Calculated properties

* hydroxylated α-cristobalite SiO2(101) (single silanols, 4.9 OH/nm²), reaction O-BF2* + H2O → O-BF(OH)* + HF (co-reactant's ligand exchange; following O-H* + BF3 → O-BF2* + HF; the grafted B is bonded to one O of the surface), 1.63 nm² cell: transition-state theory on RPBE//r2SCAN+rVV10 (remark: r2SCAN+rVV10 missed its lab check on barriers) log10 of the rate of crossing the barrier in s⁻¹ (from the gas at 1 Torr, per free site, 100 °C) -4.0, log10 of the rate of crossing the barrier in s⁻¹ (from the gas at 1 Torr, per free site, 200 °C) -3.1, log10 of the rate of crossing the barrier in s⁻¹ (from the gas at 1 Torr, per free site, 300 °C) -2.5, log10 of the rate of crossing the barrier in s⁻¹ (from the gas at 1 Torr, per free site, 400 °C) -2.1, log10 of the rate constant of crossing the barrier in s⁻¹ (from the adsorbed state, 100 °C) 3.7, log10 of the rate constant of crossing the barrier in s⁻¹ (from the adsorbed state, 200 °C) 5.6